Zr₂VNi₄As₄ in Pm by DFT-r2SCAN → shear modulus 71.0 GPa, Young's modulus 182 GPa, Poisson ratio 0.28, density 7.56 g/cm³, hydrostatic bulk modulus 138 GPa, universal anisotropy index 0.12
Cs2SiP2 in Ibam by r2SCAN+rVV10 → elastic constant (C11) 31.1 GPa, elastic constant (C12) 13.5 GPa, elastic constant (C13) 10.4 GPa, elastic constant (C22) 41.1 GPa, elastic constant (C23) 6.5 GPa, elastic constant (C33) 90.5 GPa
Y₂CrS₄ in Pca2₁ by DFT-r2SCAN → mean Bader basin volume (Y) 14.4 Å³, mean Bader basin volume (Cr) 12.1 Å³, mean Bader basin volume (S) 27.1 Å³
Sr3LaTi2O8 in P1 by r2SCAN+U → field gradient Vzz (La) -12.6 ×10²¹ V/m², field gradient's asymmetry (La) 0.30, quadrupole coupling size (La) 62.6 MHz, highest NQR line (La) 13.3 MHz
SrAu₃Ga₅ in Cmcm by DFT-r2SCAN → resistivity times mean free path along worst axis 31.6 ×10⁻¹⁶ Ω m²
Li₂Mg₃TiO₆ in C2/m by DFT-HSE06 → computed least direct gap 4.88 eV, computed band gap with spin-orbit coupling 4.74 eV
Mg₄NiZn in I4/mcm by DFT-r2SCAN → plasma frequency 6.09 eV, rms Fermi velocity 8.56 ×10⁵ m/s, resistivity times mean free path 12.0 ×10⁻¹⁶ Ω m², lowest plasma frequency 5.38 eV, highest plasma frequency 6.41 eV, resistivity times mean free path along best axis 11.1 ×10⁻¹⁶ Ω m²
Ni₆Zn₅Si in Immm by DFT-r2SCAN → mean Bader charge (Ni) -0.27 e, mean Bader charge (Zn) 0.26 e, mean Bader charge (Si) 0.37 e
Rb2K3PuO6 in C2/m by DFT-r2SCAN → electron mass (at 4° from [10−1]) 19 m_e, electron mass (at 8° from [101]) 31 m_e
Bi₃Te₂S in P3̄m1 by DFT-HSE06 → computed band gap 0.1 eV
C9H18N4O5 in P21 by DFT-HSE06 → computed band gap 5.0 eV
Ca4BiNTe in Cmcm by r2SCAN+rVV10 → shear modulus 33.1 GPa, Young's modulus 81.3 GPa, Poisson ratio 0.23, density 4.63 g/cm³, hydrostatic bulk modulus 49.8 GPa, universal anisotropy index 0.41
Y₄Ni₃Pd in Pmm2 by DFT-r2SCAN → mean Bader charge (Y) 1.53 e, mean Bader charge (Ni) -1.47 e, mean Bader charge (Pd) -1.71 e
Ba₂RhIn in Amm2 by DFT-r2SCAN → mean Bader basin volume (Ba) 34.1 Å³, mean Bader basin volume (Rh) 39.0 Å³, mean Bader basin volume (In) 37.9 Å³
Cu₃Sn in I4/mmm by DFT-r2SCAN → mean Bader basin volume (Cu) 12.7 Å³, mean Bader basin volume (Sn) 17.8 Å³
CoS2O6F2 in P-3 by r2SCAN+U+rVV10 → elastic constant (C15) -0.1 GPa